Simulation summary

formula & symmetry & case & functional & result \\
\hline
vacancy-ordered double perovskite Cs2SnCl6 & - & temperature: 300 & Boltzmann equation in PBEsol & phonon ⟨Γ/ω⟩ at room temperature (PBEsol, BTE) 11.66 % \\
Sr2AuSb & Fm-3m & temperature: 300 & Boltzmann equation in PBEsol & phonon ⟨Γ/ω⟩ at room temperature (PBEsol, BTE) 8.82 % \\
corundum-type Cr2O3 & - & temperature: 300, grain: 20 & Boltzmann equation in PBEsol & phonon ⟨Γ/ω⟩ at room temperature (PBEsol, BTE) 0.69 %; interband tunnelling share of κ_lat at room temperature (Boltzmann equation, PBEsol functional) 0.87 % \\